Compound, Space group, System, Theory, Remark, Maximum zone-center phonon frequency (no LO-TO splitting) [cm-1]
cubic F6 Ti1 Zn1, Fm-3m, -, PBEsol+U, without LO-TO splitting, 679
trigonal ordered HfSe0.75S1.25, P3m1, -, r2SCAN+D3(BJ), without LO-TO splitting, 320
rhombohedral Al2 Ga1 In1 N4, R-3m, pressurized to 20 GPa, DFT (r2SCAN), without LO-TO splitting, 815
orthorhombic Al1 As3 Ga3 N1, Pmm2, -, DFT (PBEsol), without LO-TO splitting, 449